Calculated properties

We ran r2SCAN on an O atom (bonded to 2 In and 2 Zn; 2.68 Å from the defect) at an O vacancy holding one H (charge -1; as H on metal; the missing O was bonded to 1 In, 1 Ga and 1 Zn; nearest metals Ga at 1.8 Å, Zn at 2.1 Å, In at 2.3 Å, Zn at 2.9 Å and Zn at 3.2 Å) in a-InGaZnO₄ at a low density of 5.24 g/cm³ (remark: such values missed their lab check; a learned potential made the glass; it may ionize in a larger cell; metals trap two of the electrons, and in HSE06 such forms are almost never as stable as charge +1) and found that its ¹⁷O quadrupolar coupling constant C_Q is 2.38 MHz and its asymmetry η_Q of the quadrupole coupling tensor is 0.88.

When one Xe atom in densified amorphous SiO2 (at one cell's lowest site, centred 2.95 Å from the nearest atom of the undisturbed glass, closest contact Xe to O 3.15 Å) is calculated with r2SCAN+rVV10 (remark: not checked against measurements; the glass is a bond-switching model), the solution energy (relative to the free gas, negative if bound) is -0.02 eV and the ZPE correction to E_sol is 0.01 eV.